Simulation summary

At the harmonic transition-state theory on rev-vdW-DF2 level, *HCOOH → *HCOO + *H on CO*-precovered Ru(10-15), 8.9 CO* nm⁻² (simulation cell of 1.35 nm² in the surface plane) (remark: this method missed its lab check on clean surfaces' barriers; the layer rearranges into a higher form than its reference, and a lower one may exist; the search may have missed a lower arrangement of the layer) shows a log10(k_1/s⁻¹), forward step, T = 200 °C of 8.6, a log10(k_1/s⁻¹), forward step, T = 300 °C of 9.3 and a log10(k_1/s⁻¹), forward step, T = 400 °C of 9.8.
According to harmonic transition-state theory on rev-vdW-DF2, AlH(CH₃)₂Cl* + NiCl* → AlH(CH₃)Cl* + Ni(CH₃)Cl* on NiAl(100) (Al termination) (remark: this method missed its lab check on barriers; a bond is so stretched that an adsorbate may be little more than its pieces) has a lg(k_f/s⁻¹) at 200 °C, site-normalised, unit coverages of 7.3, a lg(k_f/s⁻¹) at 300 °C, site-normalised, unit coverages of 8.2 and a lg(k_f/s⁻¹) at 400 °C, site-normalised, unit coverages of 8.9.
According to harmonic transition-state theory on rev-vdW-DF2, the AlHCl₂* → AlHCl* + Cl* step on a θ-CuAl₂(101) slab with mixed Al/Cu termination (remark: this method missed its lab check on barriers) has a log10(k_1/s⁻¹), forward step, T = 200 °C of 12.0, a log10(k_1/s⁻¹), forward step, T = 300 °C of 12.2, a log10(k_1/s⁻¹), forward step, T = 400 °C of 12.4, a log10(k_rev/s⁻¹) at 300 °C, per site at unit coverages of 11.2 and a log10 of the probability of reaction per surface impingement from the gas at 300 °C of 0.0.
According to harmonic transition-state theory on optB88-vdW//rev-vdW-DF2, the reaction NO* → N* + O* on Si-terminated HfSi(210) (axes b < c < a) (remark: the same calculation in rev-vdW-DF2 missed its lab check on barriers) has a log10(k_1/s⁻¹), forward step, T = 200 °C of 8.9, a log10(k_1/s⁻¹), forward step, T = 300 °C of 9.7, a log10(k_1/s⁻¹), forward step, T = 400 °C of 10.3 and a log10(k_rev/s⁻¹) at 300 °C, per site at unit coverages of -18.2.
At the harmonic transition-state theory on optB88-vdW//rev-vdW-DF2 level, chd* → cyclo[CH₂CHCHCHCHCH]* + H* on Mo(110) at an F precoverage of 10.7 nm⁻² (1.12 nm² cell, chd: 1,3-cyclohexadiene) (remark: the same calculation in rev-vdW-DF2 missed its lab check on clean surfaces' barriers; the layer rearranges into a higher form than its reference, and a lower one may exist; the layer has a lower arrangement that the search missed; may be too fast, as any rise to the separated fragments isn't counted) shows a log10(k_1/s⁻¹), forward step, T = 200 °C of 11.3, a log10(k_1/s⁻¹), forward step, T = 300 °C of 11.6 and a log10(k_1/s⁻¹), forward step, T = 400 °C of 11.9.
At the harmonic transition-state theory on optB88-vdW//rev-vdW-DF2 level, the decomposition of HCOOH* into CHOH* and O* over Rh(111) with MeCp preadsorbed at 1.9 × 10¹⁴ cm⁻² (simulation cell of 1.57 nm² in the surface plane) (remark: the same calculation in rev-vdW-DF2 missed its lab check on clean surfaces' barriers) shows a log10(k_1/s⁻¹), forward step, T = 200 °C of 2.5, a log10(k_1/s⁻¹), forward step, T = 300 °C of 4.2, a log10(k_1/s⁻¹), forward step, T = 400 °C of 5.4, a log10(k_rev/s⁻¹) at 300 °C, per site at unit coverages of 5.7 and a log10 of the reactive sticking coefficient at 300 °C, neglecting site blocking by the layer of -6.4.
According to harmonic transition-state theory on RPBE//rev-vdW-DF2, the ALD surface step Ir(CH₂CHCH₂)(CO)₃* + O* → Ir(CO)₃* + CH₂CH(CH₂)O* on Ir(211) with 7.7 nm⁻² of preadsorbed O (simulation cell of 1.82 nm² in the surface plane) (remark: an adsorbed state may be short-lived; it may split as it lands; an earlier saddle may be higher; may be too fast, as any rise to the separated fragments isn't counted) has a lg(k_f/s⁻¹) at 200 °C, site-normalised, unit coverages of 3.4, a lg(k_f/s⁻¹) at 300 °C, site-normalised, unit coverages of 5.2 and a lg(k_f/s⁻¹) at 400 °C, site-normalised, unit coverages of 6.4.
According to harmonic transition-state theory on RPBE//rev-vdW-DF2, the reaction AlH2(acac)* → AlH(acac)* + H* on Pt(111) (acac: acetylacetonate) (remark: the saddle is mainly another motion than the bond's breaking; the reactant is unbound in this method, so this means little) has a log10(k_1/s⁻¹), forward step, T = 200 °C of 10.8, a log10(k_1/s⁻¹), forward step, T = 300 °C of 11.1 and a log10(k_1/s⁻¹), forward step, T = 400 °C of 11.3.
At the harmonic transition-state theory on rev-vdW-DF2 level, SiH₃Cl(ads) → SiH₃(ads) + Cl(ads) on Si-terminated NbSi₂(10-12), CH₃-precovered at 7.8 nm⁻² (simulation cell of 1.53 nm² in the surface plane) (remark: this method missed its lab check on clean surfaces' barriers; the surface itself rearranges; the layer rearranges into a higher form than its reference, and a lower one may exist; the barrier may be too high, as the path starts above the reactants' lowest state; may include a further rebuilding of the surface; the barrier may be too low, as DFT didn't follow the whole path) shows a log10(k_1/s⁻¹), forward step, T = 200 °C of 4.4, a log10(k_1/s⁻¹), forward step, T = 300 °C of 5.9, a log10(k_1/s⁻¹), forward step, T = 400 °C of 6.9 and a log10(k_rev/s⁻¹) at 300 °C, per site at unit coverages of 1.5.
According to harmonic transition-state theory on RPBE//rev-vdW-DF2, the reaction SiF3CH3* → CH3* + SiF3* on Si-terminated ZrSi2(021) (axes c < a < b) (remark: the reactant is unbound in this method, so this means little) has a log10(k_1/s⁻¹), forward step, T = 200 °C of -7.9, a log10(k_1/s⁻¹), forward step, T = 300 °C of -4.6 and a log10(k_1/s⁻¹), forward step, T = 400 °C of -2.2.
According to harmonic transition-state theory on r2SCAN+rVV10//rev-vdW-DF2, the reaction Ni(tmeda)(CH3)Cl* → Ni(tmeda)Cl* + CH3* on Al-terminated Ni2Al3(10-11) (tmeda: tetramethylethylenediamine) (remark: the same calculation in rev-vdW-DF2 missed its lab check on barriers; a bond is so stretched that an adsorbate may be little more than its pieces) has a log10(k_1/s⁻¹), forward step, T = 200 °C of 9.3, a log10(k_1/s⁻¹), forward step, T = 300 °C of 9.9 and a log10(k_1/s⁻¹), forward step, T = 400 °C of 10.4.
At the harmonic transition-state theory on RPBE//rev-vdW-DF2 level, the reaction Co(acac)2* → Co(CH3C(O)CHC(CH2)O)(acac)* + H* on Si-terminated CoSi2(111) precovered with 16.1 Si per nm² (1.49 nm² cell, acac: acetylacetonate) (remark: may be too fast, as any rise to the separated fragments isn't counted; the reactant is unbound in this method, so this means little) shows a log10(k_1/s⁻¹), forward step, T = 200 °C of 2.4, a log10(k_1/s⁻¹), forward step, T = 300 °C of 4.1 and a log10(k_1/s⁻¹), forward step, T = 400 °C of 5.3.
According to harmonic transition-state theory on r2SCAN+rVV10//rev-vdW-DF2, the reaction AlH(CH3)2* → AlH(CH3)* + CH3* on Al/Ir-terminated IrAl(110) precovered with 15.6 Ir per nm² (1.02 nm² cell) (remark: the same calculation in rev-vdW-DF2 missed its lab check on clean surfaces' barriers; a bond is so stretched that an adsorbate may be little more than its pieces; a pose with a barely broken bond is lower; an adsorbed state may be short-lived; it may split as it lands; further bonds break past the saddle) has a log10(k_1/s⁻¹), forward step, T = 200 °C of 9.3, a log10(k_1/s⁻¹), forward step, T = 300 °C of 9.9 and a log10(k_1/s⁻¹), forward step, T = 400 °C of 10.3.
At the harmonic transition-state theory on rev-vdW-DF2 level, the reaction MoI₄* → MoI₃* + I* on Si-terminated tetragonal MoSi₂(112) precovered with 4.0 N(CH₃)₂ per nm² (simulation cell of 1.24 nm² in the surface plane) (remark: this method missed its lab check on clean surfaces' barriers; it may split as it lands; the saddle has no imaginary mode on a rigid slab; the layer rearranges into a higher form than its reference, and a lower one may exist; may be too fast, as any rise to the separated fragments isn't counted) shows a log10(k_1/s⁻¹), forward step, T = 200 °C of 2.0, a log10(k_1/s⁻¹), forward step, T = 300 °C of 3.8 and a log10(k_1/s⁻¹), forward step, T = 400 °C of 5.0.
At the harmonic transition-state theory on optB88-vdW//rev-vdW-DF2 level, the surface reaction CHOH_ads → CH_ads + OH_ads at the Hf/N-terminated (100) surface of HfN (remark: the same calculation in rev-vdW-DF2 missed its lab check on barriers) shows a log10(k_1/s⁻¹), forward step, T = 200 °C of 7.5, a log10(k_1/s⁻¹), forward step, T = 300 °C of 8.3, a log10(k_1/s⁻¹), forward step, T = 400 °C of 8.9 and a log10(k_rev/s⁻¹) at 300 °C, per site at unit coverages of -5.9.
At the harmonic transition-state theory on r2SCAN+rVV10//rev-vdW-DF2 level, the reaction CCOH* → CCO* + H* on Al/Ru-terminated RuAl(110) (remark: the same calculation in rev-vdW-DF2 missed its lab check on barriers; the slab's lower magnetic state isn't used) shows a log10(k_1/s⁻¹), forward step, T = 200 °C of 4.5, a log10(k_1/s⁻¹), forward step, T = 300 °C of 5.9, a log10(k_1/s⁻¹), forward step, T = 400 °C of 6.9 and a log10(k_rev/s⁻¹) at 300 °C, per site at unit coverages of -2.4.
At the harmonic transition-state theory on r2SCAN+rVV10//rev-vdW-DF2 level, the reaction WO2* → WO* + O* on Si-terminated tetragonal WSi2(112) precovered with 16.9 Si per nm² (1.24 nm² cell) (remark: the same calculation in rev-vdW-DF2 missed its lab check on clean surfaces' barriers; the surface itself rearranges; an adsorbed state may be short-lived; the layer has a lower arrangement that the search missed) shows a log10(k_1/s⁻¹), forward step, T = 200 °C of 12.3, a log10(k_1/s⁻¹), forward step, T = 300 °C of 12.4 and a log10(k_1/s⁻¹), forward step, T = 400 °C of 12.4.
At the harmonic transition-state theory on RPBE//rev-vdW-DF2 level, CC(O)CHC(C)O* → CCCHC(C)O* + O* on Al/Cu-terminated η2-CuAl(001) (axes b < c < a) (remark: the surface itself rearranges) shows a log10(k_1/s⁻¹), forward step, T = 200 °C of 4.2, a log10(k_1/s⁻¹), forward step, T = 300 °C of 5.8, a log10(k_1/s⁻¹), forward step, T = 400 °C of 6.9 and a log10(k_rev/s⁻¹) at 300 °C, per site at unit coverages of -3.6.
At the harmonic transition-state theory on RPBE//rev-vdW-DF2 level, MoO₂Cl₂(ads) → MoOCl₂(ads) + O(ads) on Si-terminated Mo₃Si(110), N(CH₃)₂-precovered at 3.7 nm⁻² (simulation cell of 1.35 nm² in the surface plane) (remark: the layer rearranges into a higher form than its reference, and a lower one may exist; the search may have missed a lower arrangement of the layer; may be too fast, as any rise to the separated fragments isn't counted; the reactant is unbound in this method, so this means little) shows a log10(k_1/s⁻¹), forward step, T = 200 °C of 7.9, a log10(k_1/s⁻¹), forward step, T = 300 °C of 8.8 and a log10(k_1/s⁻¹), forward step, T = 400 °C of 9.5.
At the harmonic transition-state theory on RPBE//rev-vdW-DF2 level, the fragmentation Ta(CH₃)(NH₃)Cl₂(a) → Ta(NH₃)Cl₂(a) + CH₃(a) on (10-11)-oriented ε-TaN with nitrogen termination shows a log10(k_1/s⁻¹), forward step, T = 200 °C of 7.3, a log10(k_1/s⁻¹), forward step, T = 300 °C of 8.4 and a log10(k_1/s⁻¹), forward step, T = 400 °C of 9.2.
At the harmonic transition-state theory on optB88-vdW//rev-vdW-DF2 level, the reaction Ni(iPr-amd)2* → Ni(CH3CH(CH3)NC(CH2)NCH(CH3)CH3)(iPr-amd)* + H* on Ni/Si-terminated NiSi(111) precovered with 3.9 I per nm² (1.54 nm² cell, iPr-amd: N,N'-diisopropylacetamidinate) (remark: the same calculation in rev-vdW-DF2 missed its lab check on clean surfaces' barriers; the barrier may be too high, as the path starts above the reactants' lowest state; may be too fast, as any rise to the separated fragments isn't counted) shows a log10(k_1/s⁻¹), forward step, T = 200 °C of -4.8, a log10(k_1/s⁻¹), forward step, T = 300 °C of -1.8, a log10(k_1/s⁻¹), forward step, T = 400 °C of 0.3 and a log10 of the reactive sticking coefficient at 300 °C, neglecting site blocking by the layer of -5.9.